amorphous In-Ga-O with In:Ga = 1:2, Ga atom (bonded to 5 O; to 4 O without the defect; 2.42 Å from the defect) at interstitial H (charge +1; as a hydroxyl; nearest metals Ga at 2.4 Å, In at 2.6 Å, Ga at 3.1 Å, Ga at 3.2 Å and In at 3.2 Å)
functional: HSE06 on r2SCAN geometries
remark: such values missed their lab check; a learned potential made the glass; includes a lasting rearrangement of the glass
quadrupole coupling C_Q of ⁷¹Ga: -12.4 MHz

amorphous Ga-Zn-O with Ga:Zn = 5:1, Ga atom (bonded to 4 O at 1.79 to 1.91 Å), pristine structure from quench run 6
functional: r2SCAN
remark: such values missed their lab check; a learned potential made the glass
quadrupole coupling C_Q of ⁷¹Ga: 14.5 MHz
field-gradient asymmetry η: 0.53

amorphous Ga-Zn-O with Ga:Zn = 2:1, Ga atom (bonded to 4 O; 3.95 Å from the defect) at interstitial H (charge -1; as H on metal; nearest metals Ga at 1.7 Å, Ga at 1.8 Å, Zn at 2.7 Å, Zn at 3.0 Å and Ga at 3.1 Å)
functional: HSE06 on r2SCAN geometries
remark: such values missed their lab check; a learned potential made the glass; usually not the lowest form at this charge
quadrupole coupling C_Q of ⁷¹Ga: -26.4 MHz

amorphous Ga2O3, Ga atom (bonded to 4 O; 3.70 Å from the defect) at an O vacancy holding one H (charge +1; as H on metal; the missing O was bonded to 3 Ga; nearest metals Ga at 1.8 Å, Ga at 2.2 Å, Ga at 2.3 Å, Ga at 3.1 Å and Ga at 3.6 Å)
functional: HSE06 on r2SCAN geometries
remark: such values missed their lab check; a learned potential made the glass; the sign means little, as η is near 1
quadrupole coupling C_Q of ⁷¹Ga: -13.5 MHz